DFT results

Crystal, Space group, Case, Functional, Remark, Result
isolated Ru adatom on Mo(110) with 25% Pt in the top layer, -, -, r²SCAN+rVV10, this method missed its lab check on metal adatoms; the added element's arrangement is assumed, adatom binding energy relative to the free atom (negative = bound) -6.019 eV
beta-N₄Si₃, "P6₃/m, #176", "Vac_{N}, charge -2, spin 1/2, on the N site with 3 Si at a mean 1.74 Å, about Cs symmetry, nucleus: N with 3 Si at 1.71 to 1.82 Å, 3.79 Å from the atom with the most spin, mean of 2 alike", DFT-HSE06, -, a_iso(¹⁴N) 37.8 MHz; nitrogen-14 anisotropic hyperfine parameter (A∥ − a)/2 1.63 MHz; CQ(¹⁴N) -2.21 MHz; η_EFG 0.12; Voronoi spin population of the atom 0.053 electrons; PAW-sphere s spin population of the atom 0.012 electrons
gas-phase reaction Ti(NMe2)3(NSi2H6) → Ti(NMe2)3 + NSi2H6, -, NSi2H6: disilylamido, a collision-limit estimate on ωB97M(2)//PBE0-D3(BJ), not checked against measurements, upper-limit estimate of log10(k∞ / s⁻¹) at T = 200 °C -28.7; upper-limit estimate of log10(k∞ / s⁻¹) at T = 300 °C -20.3; upper-limit estimate of log10(k∞ / s⁻¹) at T = 400 °C -14.3
alpha-quartz O₂Si, -, "Ag_{Si}, charge -2, spin 1/2, about C2 symmetry, nucleus: O with 1 Si at 1.56 Å and 1 Ag at 1.99 Å, 1.99 Å from the atom with the most spin, mean of 2 alike", DD-PBE0 on HSE06 geometries, -, "isotropic ¹⁷O hyperfine constant A_iso -45.7 MHz; axial component of the ¹⁷O hyperfine tensor, (A∥ − A_iso)/2 -16.6 MHz; Voronoi spin population of the atom 0.096 electrons"
SnS-type SnSe monolayer, -, "under +1% biaxial strain, homogeneous polarization switching with fixed lattice constants", DFT (LDA), not checked against measurements, polarisation switching barrier 0.40 meV per 4-atom cell
the aqueous cleavage of the Si-N bond of Si(NHSiH3)(OH)2-NHSiH3 (a cluster model of silicon nitride) by water, -, "3 further explicit waters, in pure water, associative path", PBE0-D3(BJ)/SMD//B3LYP-D4, this method missed its lab check; the change with temperature is unreliable; ωB97M-V's Si-N barriers are far below those from measured etch rates, log10 of the per-bond transition state theory rate in s⁻¹ at 80 °C in pure H2O -1.7; log10 of the per-bond transition state theory rate in s⁻¹ at 160 °C in pure H2O -1.0
(111) face of bare platinum, -, "ordered monolayer of the thiol C18H38S (R-SH → RS* + ½ H2, R = octadecyl), coverage 5 molecules nm⁻², 1 per surface cell", optB88-vdW on rev-vdW-DF2 geometries, not checked against measurements; noisy by about 0.05 eV, bare-substrate work function 5.99 eV
cubic Ir, "Fm3̄m, #225", "Oᵢ, most favorable site, O 4-fold coordinated to Ir, μ_O referenced to H₂O consumed and H₂ formed", RPBE on rescaled r²SCAN geometries, the same calculation in r2SCAN missed its lab check on heats of solution, heat of solution without zero-point correction 4.95 eV; energy of solution corrected for zero-point vibrations using r2SCAN frequencies 4.79 eV
rocksalt CTa, -, Zr_{Ta}, DFT-r2SCAN, not checked against measurements, "Ω_rel 3.2 Å3; dE_f/dε for biaxial strain in the (001) plane, tension positive -111 meV/%; strain coefficient of the formation energy for uniaxial stress along [100], tension positive -47 meV/%"
hydroxylated monoclinic ZrO₂(1̄11) surface (4.5 bridging OH/nm²), -, "N atom (in C11H24HfN3; bonded to 2 C and Hf; N-C 1.43 to 1.44 Å, N-Hf 2.10 Å) of reacted HfCp(NMe2)3 (turned into C11H24HfN3 (with H from the slab, on O)), coverage 0.75 × 10¹⁴ cm⁻²", r²SCAN+rVV10, other products may be lower, height relative to the topmost heavy atom of the surface before adsorption 2.1 Å
"a-InGaZnO₄ (low density, 5.53 g/cc)", -, "H atom (neighbours Zn at 1.76 Å (which has 3 O), In at 1.94 Å (5 O); nearest O at 2.44 and 2.51 Å) at interstitial H (charge -1; as H on metal; nearest metals Zn at 1.8 Å, In at 1.9 Å, Zn at 2.5 Å, Ga at 2.8 Å and In at 3.1 Å)", HSE06 on r²SCAN geometries, "such values missed their lab check, which had only other elements; a learned potential made the glass; usually not the lowest form at this charge", ²H NMR quadrupolar coupling parameter C_Q -0.033 MHz; quadrupolar asymmetry 0.67
amorphous indium gallium zinc oxide with an atomic ratio of In:Ga:Zn = 1:3:2, -, "O atom (neighbours Ga at 1.88 Å (which has 4 O), Ga at 1.91 Å (4 O), Zn at 2.00 Å (5 O), In at 2.30 Å (5 O)), pristine, quenched model 3, 1 eV broadening, energies calibrated against the measured ZnO peak", r²SCAN with half a core hole, not checked against measurements; a learned potential made the glass, oxygen K-edge photoabsorption cross section at peak 1 of 2 0.86 Mb; O K-edge XAS intensity at the top of peak 2 of 2 (as a cross section) 1.48 Mb